Simulation summary

When Al5PAs3Sb [R3m] is calculated with DFT (PBEsol), the bulk modulus is 70 GPa.
We ran MACE-MPA-0 (machine-learned potential) on magnesium tantalum nitride (Mg<sub>3</sub>TaN<sub>3</sub>) [Cmcm] (+2% biaxial strain parallel to (100)) (remark: without LO-TO splitting) and found that its top optical phonon is 786 cm⁻¹.
When CdZn<sub>3</sub>S<sub>3</sub>Se [R3m] is calculated with DD-RSH-CAM, the computed band gap is 3.1 eV.
We ran DFT (PBEsol) on cotunnite-type zirconia and found that its static permittivity is 27. In experiments on ZrO2 (phase not stated), the static permittivity is 25 (approximate value).